Calculated properties

Crystal & Symmetry & System & Method & Remark & Result & experimental value \\
\hline
trigonal Hg$_2$Zn$_4$SeTe$_5$ & P3m1, trigonal & Au atom occupying a Zn lattice site (Au$_{Zn}$) (site 1 of 4), substituted fraction x = 1/12 & hybrid DFT (HSE06) & - & calculated ε(lowest unoccupied) − ε(highest occupied) 0.000 eV & - \\
tetragonal Fe$_3$Co(100) & P4/nmm, tetragonal & 4.2-Å-thick slab & DFT (r2SCAN) & - & nearest-neighbor distance averaged over all atoms 2.419 Å; slab thickness between the outermost nuclei 2.779 Å; shortest interatomic distance d$_{min}$ 2.381 Å & - \\
L12 TiAl$_3$ & - & Nb atom occupying a Ti lattice site (Nb$_{Ti}$), substituted fraction x = 1/8 & optPBE-vdW & - & substitution energy E$_{sub}$ 0.45 eV & - \\
Ta$_3$WRu$_2$ & - & thin film exposing the (101) face, ~9 Å slab cut parallel to the {310} planes of the cubic parent structure & hybrid DFT (HSE06) & - & calculated band gap 0.00 eV & - \\
tetragonal Sc$_4$RuZn & P4/mmm, tetragonal & neutral Ru on the Sc site (Ru$_{Sc}$) (4-fold site), 24-atom cell, μ$_i$ = μ$_i$(pure element) & SevenNet-l3i5 (machine-learned potential) & - & ΔE$_f$ 0.32 eV & - \\
trigonal Co$_3$Si$_2$ & P$\bar{3}$m1, trigonal & Al atom occupying a Si lattice site (Al$_{Si}$), substituted fraction x = 1/12 & DFT (r2SCAN) & - & substitution energy E$_{sub}$ 0.90 eV & - \\
trigonal TiWP$_2$ & P$\bar{3}$m1, trigonal & Zr atom occupying a W lattice site (Zr$_{W}$), substituted fraction x = 1/9 & DFT (r2SCAN) & - & substitution energy E$_{sub}$ -1.57 eV & - \\
monoclinic Sr$_3$Zn$_6$Al$_3$Si$_2$Ge & C2, monoclinic & - & SevenNet-l3i5 (machine-learned potential) & - & transverse sound velocity v$_t$ of the polycrystalline aggregate 2.096 km/s; elastic-constant Debye temperature T$_D$ 256.9 K & - \\
tetragonal Sc$_5$Pt$_4$Zn & P4/mmm, tetragonal & Co atom occupying a Pt lattice site (Co$_{Pt}$) (next to 5 Pt, 8 Sc and 1 Zn), substituted fraction x = 1/16 & DFT (r2SCAN) & - & density of states N(E) averaged over approximately E$_F$ ± 0.4 eV 0.564 states/eV per atom; electron spin polarization in an energy window around E$_F$ 2.31 %; total spin moment m$_s$ of the cell 1.368 Bohr magnetons; largest atomic spin magnetic moment 1.703 Bohr magnetons & - \\
monoclinic Ga$_2$AlN$_2$As & Pm, monoclinic & neutral native As interstitial (As$_{i}$), simulation box of 24 atoms & hybrid DFT (HSE06) & - & density of states N(E) averaged over approximately E$_F$ ± 0.4 eV 0.093 states/eV per atom & - \\
alpha-PbCl2-type MnF$_2$(001) & - & 10.3-Å-thick slab & HSEsol & not the ground state; doubtful: the cells may differ in a second way, such as a distortion that only some of them made, so their differences needn't come from the stated change & calculated band gap 4.18 eV & bulk MnF2 (rutile, P42/mnm): band gap = 9.0 eV \\
MoPt2 & Immm & (110) surface, 13.5 Å film & hybrid DFT (HSE06) & - & calculated band gap 0.00 eV & - \\
BaGaSbF & P4/nmm & (101) surface, 8.3 Å film & optB86b-vdW & - & E$_{vac}$ − E$_{CBM}$ 3.61 eV & - \\
rhombohedral Mn$_3$Fe$_4$ & R3m, rhombohedral & - & PBEsol+DMFT & not the ground state & max. long-lived d moment (PM state) 3.044 Bohr magnetons; largest instantaneous d-shell magnetic moment 3.363 Bohr magnetons & - \\
trigonal W$_4$Se$_3$Te$_5$ & P3m1, trigonal & As atom occupying a Te lattice site (As$_{Te}$) (site 3 of 5), substituted fraction x = 1/15 & rVV10 & - & substitution energy E$_{sub}$ 0.44 eV & - \\
monoclinic SnZnGe$_2$O$_6$ & C2/c, monoclinic & - & DFT (PBEsol) & - & calculated minimum direct band gap 2.271 eV & - \\
TaRhGe & Pnma & (010) surface, 7.7 Å film & rev-vdW-DF2 & - & work function φ 4.88 eV & - \\
orthorhombic Mg$_2$C$_3$(001) & Pnnm, orthorhombic & 7.4-Å-thick slab & MS-PBEl & - & E$_{vac}$ − E$_{CBM}$ 2.22 eV & - \\
monoclinic W$_2$Mo$_8$Cr & C2/m, monoclinic & - & DFT (PBEsol) & - & lowest q = 0 optical phonon frequency ν$_{opt}$ (minus sign if imaginary) 121.4 cm-1 & - \\
hexagonal Fe$_3$GeTe$_2$ & P6$_3$/mmc, hexagonal & neutral Fe vacancy (V$_{Fe}$) (11-fold site), simulation box of 36 atoms & rVV10 & - & avg. 1NN radial relaxation around the defect (+ outward, − inward) -0.069 Å; displacement d$_{max}$ of the most displaced host atom 0.236 Å & - \\
tetragonal Ga$_2$SbBi & P$\bar{4}$m2, tetragonal & neutral Bi vacancy (V$_{Bi}$), simulation box of 32 atoms & DFT (PBEsol) & doubtful & total spin moment m$_s$ of the cell 0.006 Bohr magnetons; largest atomic spin magnetic moment 0.000 Bohr magnetons & - \\
trigonal NbW$_4$Mo(11$\bar{2}$0) & P3m1, trigonal & 9.0-Å-thick slab & r2SCAN+SOC & doubtful & density of states N(E) averaged over approximately E$_F$ ± 0.2 eV 0.614 states/eV per atom & - \\
tetragonal RhPtNi$_2$ & I$\bar{4}$m2, tetragonal & - & TASK & - & total magnetic moment per atom 0.78 μB/atom & - \\
orthorhombic SnS & Cmc2$_1$, orthorhombic & - & hybrid DFT (HSE06) & - & calculated band gap 1.37 eV & SnS (orthorhombic, Pnma): band gap = 1.09 eV (300 K) \\